Calculated properties

When a Si dangling bond (backed by three C) with P in place of the Si near the interface of Al2O3 on 4H-SiC(0001) (0.9 Å into the 4H-SiC from interface 1, the Si face, (0001), of 4H-SiC against Al2O3) is calculated with HSE06 hybrid DFT (remark: one site in one model), the net magnetic moment (spin only) in charge state +1 is 1 Bohr magnetons, the d_min of the P atom (bond to C, q = +1) is 1.794 Å, the intrinsic atomic orbital (IAO) partial charge of P in charge state +1 is 1.01 e and the highest Hirshfeld atomic spin density, on P, q = +1 is 0.51 Bohr magnetons.
We ran HSE06+D3(BJ) on an O dangling bond (backed by one Al) with added H near the interface of amorphous Al2O3 on monolayer WSe2 (1.0 Å into the amorphous Al2O3 from interface 2) (remark: one site in one model) and found that its net magnetic moment (spin only) in charge state 0 is 0.00 Bohr magnetons.
We ran HSE06+D3(BJ) on the oxygen vacancy near the interface between amorphous Al2O3 and SnO(001) (6.1 Å into the amorphous Al2O3 from interface 2, at a site bonded to 3 Al) (remark: one site in one model) and found that its net magnetic moment (spin only) in charge state 0 is 0.00 Bohr magnetons and its shortest Al···Al separation across the vacancy, charge state 0 is 2.58 Å.
We ran HSE06 hybrid DFT on an As vacancy near the interface of pseudomorphic In0.5Al0.5As on In0.5Ga0.5As(001) (0.7 Å into the In0.5Ga0.5As from interface 1, at a site bonded to 1 Al + 1 Ga + 2 In) (remark: one site in one model) and found that its net magnetic moment (spin only) in charge state -2 is 1 Bohr magnetons, its minimum Ga-In distance across the vacancy (q = -2) is 2.75 Å and its highest Hirshfeld atomic spin density, on Al, q = -2 is 0.18 Bohr magnetons.